DFT results

AMSET (r²SCAN's bands fitted to HSE06's, with spin-orbit coupling) run on zinc-blende GaN in F-43m, temperature: 300, bands: hse06, carriers: holes, doping: 19 finished: intrinsic hole–polar-phonon scattering rate at 300 K = 9.7 per ps, Seebeck coefficient calculated with AMSET at 300 K and a hole concentration of 10¹⁹ cm⁻³ = 412 μV K⁻¹